First-principles data

Crystal; Functional; Remark; Reactant Pt-F distance to the leaving group [Å]; Overall Wiberg-Mayer bond order between the leaving ligand and the rest of the complex; Relaxed force constant of the bond that breaks [N/m]; QTAIM charge of the leaving ligand in the reactant [e]; Bond snapping energy (electronic, unrelaxed fragments) [kJ/mol]
gas-phase reaction PtF2 → PtF + F; PBE0-D3(BJ); spin-orbit coupling is treated only roughly; 1.821; 0.79; 520; -0.53; 436